- V3PtB4 (Pmmm): optPBE-vdW density of states within about 0.2 eV of the Fermi level 0.843 states/eV per atom
- monoclinic Sr₂SiSe₅ (Cm): GGA-PBEsol hole mass (harmonic mean over directions) 0.478 m_e
- cubic LaYGaZn (F-43m): r2SCAN+D3(BJ) density of states within about 0.2 eV of the Fermi level 0.756 states/eV per atom, mean Fermi velocity 3.261 10⁵ m/s
- beta-molybdenum disilicide: r²SCAN calculated band gap 0.16 eV
- HfIrAu2 (P4/mmm): r²SCAN resistivity from phonons at 300 K (in the basal plane) 28.53 μΩ cm, resistivity from phonons at 300 K (along c) 80.39 μΩ cm, electron-phonon coupling constant λ 0.510, electrons' mean free path at 300 K 4.326 nm
- YAgSn2S4 (P2/m): HSE formation energy -0.86 eV per atom
- rhombohedral LaAg₂Zn (R-3m): MACE-MPA-0 (machine-learned potential) elastic constant C44 26.31 GPa, Poisson's ratio (Hill average) 0.343, longitudinal speed of sound in a polycrystal 3.562 km/s, transverse speed of sound in a polycrystal 1.740 km/s, elastic Debye temperature 204.5 K
- rhombohedral Ti₂SbS (R3m): GGA-PBEsol density of states within about 0.2 eV of the Fermi level 0.659 states/eV per atom, mean Fermi velocity 3.824 10⁵ m/s, shear modulus (Hill average) 70.98 GPa, Young's modulus (Hill average) 178.8 GPa, elastic constant C11 198.6 GPa, elastic constant C12 68.27 GPa
- monoclinic Tl₃In₂Cl₂Br₃ (Cm), +2.4% equibiaxial strain in (001), other strain components zero: LDA calculated band gap 1.36 eV
- RbHS (Cmc21), at 3 GPa: DD-r2SCANH calculated band gap 6.34 eV
- rhombohedral HfCuAg₃Zn (R3m): PET-OMat-S (machine-learned potential) formation energy 0.12 eV per atom
- ScCoPtAg (Pmmm): r²SCAN (remark: doubtful: the cell and its end members may not have kept one structure) energy of mixing from ScPt2Ag and ScCo2Ag in the P4/mmm structure 7.678 meV/atom